Computed values

| formula | system | functional | remark | reaction energy per molecule (from the uncoated surface and the gas, negative if favourable) [eV] |
|---|---|---|---|---|
| unmodified platinum (111) | ordered monolayer of the sulfonic acid C18H38O3S (R-SO3H → RSO3* + ½ H2, R = octadecyl), 5 molecules/nm², 1 per cell | optB88-vdW on rev-vdW-DF2 geometries | not checked against measurements; includes a rearrangement of the surface | -2.57 |